First-principles data

| Crystal | Space group | System | Theory | Remark | Result |
|---|---|---|---|---|---|
| Cu2HgSnTe2S2 | I-42m | random alloy | r²SCAN+rVV10 | - | E_form -0.2 eV atom⁻¹ |
| orthorhombic SrAu₃In₃(010) surface | #59 | outermost layer a half-occupied layer of SrAuIn, subsurface In | r²SCAN | - | E_vac − E_F 3.5 eV |
| tetragonal CuHg₂BS₄ | #82 | Mg at the Cu position (MgCu) | HSE06 | further charges may be stable | (+1/0) level relative to the valence band maximum 1.25 eV; (+1/0) level's depth below the conduction band minimum 0.00 eV |
| monoclinic CaAlSiO₄F | #15 | Ce at the Ca position (CeCa) | r²SCAN with HSE06 band edges | - | number of unpaired electrons (q = +2) 0.00; number of unpaired electrons (q = +1) 1; number of unpaired electrons (q = 0) 2; number of unpaired electrons (q = -1) 1; number of unpaired electrons (q = -2) 2; number of unpaired electrons (q = -3) 1 |